rock-salt scandium monosulfide (#225) by r²SCAN+rVV10 -> density ρ 3.65 g/cm³, cohesive energy per atom 5.80 eV atom⁻¹, DOS at the Fermi level 0.50 per eV per atom [observed: density 3.59 g/cm³ (pycnometry)]
AgAs$_2$Tb (#129) by r²SCAN+rVV10 -> density ρ 8.56 g/cm³, formation energy with respect to competing phases 22 meV per atom, DOS at the Fermi level 0.18 per eV per atom
Co$_3$La$_5$Te$_4$ (#166) by r2SCAN -> density ρ 6.42 g/cm³, formation energy with respect to competing phases 26 meV per atom, cohesive energy per atom 4.78 eV atom⁻¹, DOS at the Fermi level 0.60 per eV per atom
Co$_3$FeGe$_2$ (#71) by r2SCAN -> density ρ 8.91 g/cm³, cohesive energy per atom 4.53 eV atom⁻¹, DOS at the Fermi level 0.16 per eV per atom
Cr$_3$Ga$_2$O$_8$ (#166) by r²SCAN+U -> density ρ 5.20 g/cm³, formation energy with respect to competing phases 74 meV per atom, DOS at the Fermi level 0.21 per eV per atom
cesium praseodymium sulfide (Cs3PrS3) (C2/m, #12) by r2SCAN -> density ρ 3.51 g/cm³, formation energy with respect to competing phases 72 meV per atom
AuBaLaSn (#216) by PBE -> density ρ 7.61 g/cm³, formation energy with respect to competing phases 98 meV per atom, cohesive energy per atom 3.76 eV atom⁻¹, DOS at the Fermi level 0.07 per eV per atom
LaNiZn2 (Cmcm) by PBE -> density ρ 7.24 g/cm³, formation energy with respect to competing phases -35 meV per atom, cohesive energy per atom 3.21 eV atom⁻¹, DOS at the Fermi level 0.50 per eV per atom
Ca$_2$Ir$_2$Li (#15) by r2SCAN -> density ρ 7.66 g/cm³, cohesive energy per atom 4.33 eV atom⁻¹, DOS at the Fermi level 0.432 per eV per atom
Ba$_2$Cu$_3$Pd (#191) by r2SCAN -> density ρ 6.39 g/cm³, formation energy with respect to competing phases 58 meV per atom, cohesive energy per atom 3.48 eV atom⁻¹, DOS at the Fermi level 0.38 per eV per atom
strontium nitride (#71) by r2SCAN -> density ρ 3.96 g/cm³, cohesive energy per atom 3.58 eV atom⁻¹, DOS at the Fermi level 0.15 per eV per atom
Bi2Hg2Te3 (P-3m1) by r²SCAN+rVV10 -> density ρ 8.36 g/cm³, formation energy with respect to competing phases 53 meV per atom, cohesive energy per atom 2.15 eV atom⁻¹, DOS at the Fermi level 0.02 per eV per atom
Cs3LiVS5 (P-1) by r2SCAN -> density ρ 3.05 g/cm³, formation energy with respect to competing phases 36 meV per atom, cohesive energy per atom 3.65 eV atom⁻¹
MnNiSi (#189) by PBE -> density ρ 6.49 g/cm³, formation energy with respect to competing phases 25 meV per atom, cohesive energy per atom 4.86 eV atom⁻¹, DOS at the Fermi level 0.49 per eV per atom
FeLiNiO$_4$ (#12) by r2SCAN -> density ρ 4.56 g/cm³, formation energy with respect to competing phases 32 meV per atom, cohesive energy per atom 4.68 eV atom⁻¹
FeRu$_2$V (#225) by PBE -> density ρ 9.57 g/cm³, cohesive energy per atom 6.05 eV atom⁻¹, DOS at the Fermi level 0.79 per eV per atom